First-principles data

## diffusion of the interstitial O along the coincidence interface of Si-terminated NiSi2(111) with Ti-terminated TiN(111), matched at 7:12 surface cells, rotated by 10.9°, TiN strained by -2.8% and -2.8%
RPBE results
remark: the same calculation in r2SCAN missed its lab check; an idealized interface
energy of the defect at the boundary minus that of the same defect in bulk NiSi2: -1.77 eV

## diffusion of the interstitial O along the Σ5 (210)[001] symmetric tilt grain boundary in fluorite NiSi2
RPBE results
remark: not checked against measurements; some host atoms leave their sites in the lowest form
energy of the defect at the boundary minus that of the same defect in bulk NiSi2: -1.78 eV

## diffusion of the Ni vacancy along the coincidence interface of Si-terminated NiSi2(111) with Ta-terminated WC-type TaN(0001), coincidence-site match of 7:12 surface cells, θ = 10.9°, TaN strain -1%, -1%
RPBE results
remark: the same calculation in r2SCAN missed its lab check; an idealized interface
energy of the defect at the boundary minus that of the same defect in bulk NiSi2: -0.46 eV